Simulation summary

- reaction Cu(dmap)2* + H* → Cu(dmap)* + Hdmap* on Cu(111), Hdmap: 1-dimethylamino-2-propanol, dmap: 1-dimethylamino-2-propoxide: r2SCAN+rVV10//rev-vdW-DF2 (remark: the same calculation in rev-vdW-DF2 missed its lab check; the saddle is only one stage's, and another may be higher; DFT didn't follow the whole path) transition-state energy relative to the separately adsorbed reactants 0.90 eV
- reaction NH* + O* → OH* + N* on Mo/Si-terminated tetragonal MoSi2(110): rev-vdW-DF2 (remark: this method missed its lab check) transition-state energy relative to the separately adsorbed reactants 1.20 eV
- reaction Rh(EtCp)* + O* → Rh(cyclo[C(CHCH3)CHCHCHCH])* + OH* on Rh(111): optB88-vdW//rev-vdW-DF2 (remark: the same calculation in rev-vdW-DF2 missed its lab check; the barrier may be too low, as DFT didn't follow the whole path) transition-state energy relative to the separately adsorbed reactants 1.06 eV
- c-[CCH2CH2CCHCH2CH2CH]* + O* → c-[CCCH2CH2CCHCH2CH2]* + OH* on Ir(211): optB88-vdW//rev-vdW-DF2 (remark: the same calculation in rev-vdW-DF2 missed its lab check; a much lower path may exist) transition-state energy relative to the separately adsorbed reactants 1.91 eV
- reaction SiCH3* + H* → CH4* + Si* on Ru/Si-terminated CsCl-type RuSi(110): optB88-vdW//rev-vdW-DF2 (remark: the same calculation in rev-vdW-DF2 missed its lab check) transition-state energy relative to the separately adsorbed reactants 2.47 eV
- surface reaction Mo(CH2CHCH2)4(ads) + O(ads) → Mo(CH2CHCH2)3(CH2CHCH)(ads) + OH(ads) on Mo(110): rev-vdW-DF2 (remark: this method missed its lab check) transition-state energy relative to the separately adsorbed reactants 1.22 eV
- surface reaction CH3(ads) + O(ads) → CH2(ads) + OH(ads) on Ni(111): optB88-vdW//rev-vdW-DF2 (remark: the same calculation in rev-vdW-DF2 missed its lab check) transition-state energy relative to the separately adsorbed reactants 1.35 eV
- MoH2* + H* → MoH* + H2* on the Mo/N-terminated β-Mo2N(001) surface: RPBE//rev-vdW-DF2 transition-state energy relative to the separately adsorbed reactants 0.97 eV
- hydrogen abstraction from N2H4* by acac*, yielding NH2NH* and Hacac*, on Ru(10-15), Hacac: acetylacetone (enol), acac: acetylacetonate: rev-vdW-DF2 (remark: this method missed its lab check) transition-state energy relative to the separately adsorbed reactants 0.57 eV
- surface reaction SiH4(ads) + Br(ads) → SiH3(ads) + HBr(ads) on Si-terminated C49 TiSi2(021) (a < c < b setting): rev-vdW-DF2 (remark: this method missed its lab check; DFT didn't follow the whole path) transition-state energy relative to the separately adsorbed reactants 0.88 eV
- the reaction Ti(CH3CH(CH2)CH3)Br3* + H* → TiBr3* + CH3CH(CH3)CH3* on Al-terminated Al3Ti(110): optB88-vdW//rev-vdW-DF2 (remark: the same calculation in rev-vdW-DF2 missed its lab check) transition-state energy relative to the separately adsorbed reactants 0.81 eV
- the reaction H2* + O* → OH* + H* on Si-terminated Mo3Si(110): optB88-vdW//rev-vdW-DF2 (remark: the same calculation in rev-vdW-DF2 missed its lab check) transition-state energy relative to the separately adsorbed reactants 0.52 eV
- reaction Cu(Me-amd)* + H* → Cu* + HMe-amd* on Al-terminated θ-CuAl2(001), HMe-amd: N,N'-dimethylacetamidine, Me-amd: N,N'-dimethylacetamidinate: optB88-vdW//rev-vdW-DF2 (remark: the same calculation in rev-vdW-DF2 missed its lab check; the surface itself rearranges; only an estimate, as no saddle converged) transition-state energy relative to the separately adsorbed reactants 1.20 eV
- reaction NH* + O* → OH* + N* on Si-terminated ZrSi2(021) (axes c < a < b): RPBE//rev-vdW-DF2 transition-state energy relative to the separately adsorbed reactants 1.15 eV
- the reaction TaF5* + AlH2* → TaF4* + AlH2F* on Al-terminated Al3Ta(110): RPBE//rev-vdW-DF2 transition-state energy relative to the separately adsorbed reactants 0.05 eV
- the reaction Ti(N(CH3)2)2Cl2* + Al* → Ti(N(CH3)2)2Cl* + AlCl* on Al-terminated γ-TiAl(110): r2SCAN+rVV10//rev-vdW-DF2 (remark: the same calculation in rev-vdW-DF2 missed its lab check; the slab's lower magnetic state isn't used) transition-state energy relative to the separately adsorbed reactants 0.45 eV